Task: estimate the r2SCAN+U result for ZnMnRuO6 (space group P42nm).
Answer: number of electrons in occupied 3d states per Zn atom 9.9, centre of gravity of the occupied Zn 3d states with respect to the top of the valence band -4.89 eV, number of electrons in occupied 3d states per Mn atom 4.8, centre of gravity of the occupied Mn 3d states with respect to the top of the valence band -4.46 eV, number of electrons in occupied 4d states per Ru atom 5.5 and centre of gravity of the occupied Ru 4d states with respect to the top of the valence band -4.71 eV

Task: estimate the r2SCAN+rVV10 result for C10H14N8O2 (space group P-1).
Answer: hole effective mass at 7 degrees from the crystallographic c direction 1.2 m_e, hole mass 6° off the (010) normal 8.4 m_e and hole effective mass at 10 degrees from the direction perpendicular to the bc plane 9.1 m_e